Crystal, Space group, System, Theory, Remark, Result
gaseous TaO(OH)3, -, name: trihydroxooxotantalum, r2SCAN-D4//ωB97X-D3(BJ), not checked against measurements, AIE 9.96 eV
GaN (gallium(III) nitride), -, "Mn(i) diffusion, path: the lowest for long-range travel within one plane, charge +2", r2SCAN, a rival form or path lies close; not checked against measurements, ΔVm (> 0 if the migration barrier rises under compression) 4.5 Å3
Si–N scission of a water-solvated silicon nitride cluster (Si(OH)3-NH2) by HF in combination with the H3O⁺ cation, -, "associative mechanism, 3 additional explicit waters, preformed etchant complex at 1 mol/L", r2SCAN-D4/SMD//B3LYP-D4, this method missed its lab check; ωB97M-V's Si-N barriers are far below those from measured etch rates, "activation free energy at 25 °C (largest rise from the reactants or any earlier minimum) 26.9 kJ mol⁻¹; log10 k (Eyring, per bond, k in s⁻¹, 25 °C, 1 M preassociated etchant) 8.1"
pristine tungsten (110) substrate, -, "Si atom (in SiH; bonded to H, and to 4 W of the surface) of reacted SiH2I2 (split into SiH2 (on W) and 2 × I (on W)), θ = 0.88 nm⁻²", r2SCAN ΔSCF on r2SCAN+rVV10 geometries, not checked against measurements; other products may be lower, "Si 2p3/2 XPS chemical shift vs. Si bonded to 2 H and 2 I in SiH2I2 vapor with the adsorbate-free surface's work function added -3.70 eV; initial-state contribution to the Si 2p3/2 core-level shift relative to Si bonded to 2 H and 2 I in gas-phase SiH2I2, after adding the work function of the adsorbate-free surface -0.79 eV; final-state (screening) part of the Si 2p3/2 shift (relative to Si bonded to 2 H and 2 I in gaseous SiH2I2, after adding the adsorbate-free surface's work function) -2.91 eV"
rutile (titania), -, "Co in an interstitial position, at the chemical-potential limit giving the lowest formation energy, Δμ(Co) = 0 eV (elemental reference)", r2SCAN with HSE06 band edges, a lower state may be missing; not checked against measurements, formation energy at the VBM for charge state +4 -6.99 eV; formation energy at the VBM for charge state +3 -6.25 eV; formation energy at the VBM for charge state +2 -4.03 eV; formation energy at the VBM for charge state +1 -1.46 eV; formation energy for EF in the middle of the band gap -1.18 eV
reaction Mo((CH3)3CN)2(N(CH3)2)(NH)* → Mo((CH3)3CN)2(N(CH3)2)N* + H* on Mo/N-terminated β-Mo2N(001), -, -, RPBE//rev-vdW-DF2, this method puts whole depositions too far uphill; the program warned about an electronic state, "reaction energy relative to isolated adsorbed species, without coadsorbate interactions 0.13 eV"
Al substituting for one Si atom at a depth of 3.8 Å in Co/Si-terminated CoSi2(110), -, -, rev-vdW-DF2, -, height of the aluminum atom over the uppermost atoms of the pristine surface -3.76 Å; Al displacement from the ideal lattice site 0.04 Å; nearest-neighbor Al–Co distance 2.38 Å; nearest-neighbor Al–Si distance 2.66 Å; atoms-in-molecules (AIM) charge of aluminum 1.97 e; maximum host-atom displacement Δr_max 0.13 Å
single P atom on a pristine freestanding h-BN monolayer, -, -, HSE06-D3(BJ) on r2SCAN+rVV10 geometries, "r2SCAN+rVV10 missed the one such barrier measured; bonds of the sheet break open; the guest pulls one of the sheet's atoms from its place; partly strain, at r2SCAN+rVV10's lattice constant", TS energy for crossing the sheet (free-atom reference) 5.79 eV
H at an interstitial site in amorphous In-Ga oxide (In:Ga = 1:1 at. ratio), -, -, HSE06 (relaxed in HSE06), a learned potential made the glass; not checked against measurements; in r2SCAN it would probably ionise first at some sites, "standard deviation over sites of the lowest single-hop migration barrier for H moving between metal atoms, charge state -1 0.27 eV"
a free-standing (010) film of 6 cation layers cut from polar orthorhombic (Pca21) ZrO2, -, "polar axis c, with 1 H2O taken up on each face per 27 Å² cell", LDA on r2SCAN+rVV10 geometries, not checked against measurements, formation energy relative to monoclinic P21/c bulk and gas-phase H2O at 0 K 223.1 meV per cation; ΔE_bulk of the parent phase relative to the m-phase (P21/c) 40.1 meV per cation
α-PbO2 phase of TiO2 with 1 zirconium in place of titanium per 8 formula units, -, "C2, fully optimized at zero pressure", r2SCAN+rVV10, not checked against measurements; the α-PbO2-type cell's phonons weren't tested, average bond length at the Ti sites 1.942 Å; effective coordination number of Ti 5.5; average bond length at the Zr sites 2.073 Å; effective coordination number of Zr 5.7
ligand-exchange pathway from WO2Cl2 + Al(CH3)3 to WO2(CH3)Cl + Al(CH3)2Cl in the gas phase, -, -, ωB97X-D3(BJ), -, "reaction entropy ΔSr (298 K, 1 bar) 10.4 J/(mol K); ZPE contribution to the enthalpy of reaction 2.3 kJ mol⁻¹"
third transition state in the aqueous cleavage of the Ga-O bond of [Ga(OH)3-OSi(OH)3]⁻ (a cluster model of a silicate of Ga) by HF2⁻, -, "3 further explicit waters, etchant at 1 mol/L, a path on which the metal first binds the new group; at this point: Ga-O breaks", ωB97M-V/SMD//B3LYP-D4, continuum solvation is poor at so high a charge, Wiberg bond order between the central Ga and the leaving O 0.10; intrinsic atomic orbital (IAO) charge on the Ga center 1.40 e; IAO charge on the leaving O -1.05 e
RuAl (ruthenium monoaluminide), Pm-3m, "unsupported (110) film with a thickness of 0.42 nm, made, number of atomic layers: 2, T: 300 K, transport axis: [1-10]", PBEsol on rescaled r2SCAN geometries, not checked against measurements, ballistic conductance per unit width at E − EF = -0.2 eV 5.96 G₀/nm; ballistic conductance per unit width at E − EF = -0.1 eV 6.49 G₀/nm; ballistic conductance per unit width at E − EF = +0.1 eV 4.98 G₀/nm; ballistic conductance per unit width at E − EF = +0.2 eV 4.54 G₀/nm
amorphous In-Ga-Zn oxide (In:Ga:Zn = 1:2:1), -, "O atom (neighbours Ga at 1.83 Å (which has 4 O), Ga at 1.85 Å (4 O), Zn at 1.99 Å (4 O); 3.11 Å from the defect) at an O vacancy (charge +2; the missing O was bonded to 3 Ga; nearest metals Ga at 2.5 Å, Ga at 2.6 Å, Ga at 2.8 Å, Zn at 3.5 Å and Ga at 3.6 Å)", r2SCAN, "not checked against measurements; a learned potential made the glass; includes a lasting rearrangement of the glass; without the cell's charged background, about 0.2 eV higher per unit of positive charge; with the core hole its sign may differ", "initial-state ΔBE(O 1s) vs. the O mean in the defect-free film 0.19 eV; ΔEB(O 1s, initial state) with respect to the same site in the defect-free cell 0.33 eV"
a-Ga2O3, -, "Ga atom (bonded to 5 O; 2.99 Å from the defect) at interstitial H (charge +1; as a hydroxyl; nearest metals Ga at 2.2 Å, Ga at 2.3 Å, Ga at 2.6 Å, Ga at 2.9 Å and Ga at 2.9 Å)", r2SCAN, "not checked against measurements; a learned potential made the glass; includes a lasting rearrangement of the glass; without the cell's charged background, about 0.2 eV higher per unit of positive charge; with the core hole its sign may differ", "initial-state ΔBE(Ga 1s) vs. the Ga mean in the defect-free film 0.04 eV; ΔEB(Ga 1s, initial state) with respect to the same site in the defect-free cell -0.26 eV"
reaction Ti(N(CH3)2)3(Cp)* → Ti(N(CH3)2)2(Cp)* + N(CH3)2* on Al-terminated Al3Ti(110), -, -, harmonic transition-state theory on optB88-vdW//rev-vdW-DF2, the same calculation in rev-vdW-DF2 missed its lab check on barriers, "log10(k1/s⁻¹), forward step, T = 200 °C 6.2; log10(k1/s⁻¹), forward step, T = 300 °C 7.1; log10(k1/s⁻¹), forward step, T = 400 °C 7.8; lg(k_rev/s⁻¹) at 300 °C, site-normalised, unit coverages -4.0; log10 of the reactive sticking probability at 300 °C -3.1"
"Sr/Mo co-substituted Pca2₁ ZrO2 (Sr on 3.12% of cation sites, Mo on 3.12% of cation sites)", -, "mechanically free, single Zr30SrMoO64 SQS, monodomain, long axis as 1, polarization as 3, sign of P taken from the fluorite reference", LDA, not checked against measurements, elastic modulus C11 368 GPa; elastic modulus C22 375 GPa; elastic modulus C33 349 GPa; elastic modulus C23 129 GPa; elastic modulus C13 117 GPa; elastic modulus C12 152 GPa
Mo (molybdenum), Im-3m, "ledge along [0-11] characteristic of vicinal planes tilted towards (100) from the (211) face, non-reconstructed, one atomic layer in height", LDA on rescaled PBEsol geometries, "the same calculation in r2SCAN+rVV10 missed its lab check; depends on the convention for the terraces' area, here their perpendicular projection", line energy of an isolated step (extrapolated from terraces 4.5 to 15.4 Å wide) 109.8 meV/Å
"cubic MgO (210) slab model (rock salt, Fm-3m, 16 cation layers, no substrate)", -, "2×1 in-plane cell, uptake of 2 H2O per face per 39 Å²", r2SCAN+rVV10, not checked against measurements, average bond distance in metal layer 7 counting inward from the surface (mean of top and bottom) 2.093 Å; average bond distance in metal layer 8 counting inward from the surface (mean of top and bottom) 2.094 Å
"(Zn, Hf) co-doped layered hexagonal AlN with 16.7% Zn and 16.7% Hf on the cation sites, layers held flat", -, "fully relaxed, single Al32Zn8Hf8N48 SQS", PBEsol, the same calculation in HSE06 missed its lab check, calculated energy band gap (counting any defect levels) 0.79 eV
"the aqueous conversion of C5H9NO4 (singlet, protonated at amine N and carboxyl O) to C5H9NO4 (singlet, closed by a hydrogen bond from an acidic OH to another of its oxygens, protonated at amine N and carboxyl O)", -, "ligand, in any protonation state: L-glutamate", PBE0-D3(BJ)/SMD//B3LYP-D4 with no outer waters, not checked against measurements, standard Gibbs free energy change at 25 °C -8.2 kJ mol⁻¹
Ru(hfac)2(CO)2 adsorbed on Ru(0001), -, hfac: hexafluoroacetylacetonate, RPBE//rev-vdW-DF2, the same calculation in rev-vdW-DF2 missed its lab check, "adsorption energy E_ads (negative = bound) 1.03 eV; formation energy relative to Ru(s), CH4(g), H2O(g), HF(g) and H2(g) 27.76 eV"
an isolated pair of neutral Ti and Cu atoms, -, "lowest electronic state found, classical scattering by the repulsive part of the potential, by centre-of-mass energy", scalar-relativistic CCSD(T), "not checked against measurements; less sure, as one determinant describes the pair poorly", momentum transfer cross-section σmt at a collision energy of 100 eV 3.20 Å²; momentum transfer cross-section σmt at a collision energy of 300 eV 1.93 Å²; momentum transfer cross-section σmt at a collision energy of 1000 eV 1.03 Å²; momentum transfer cross-section σmt at a collision energy of 3000 eV 0.532 Å²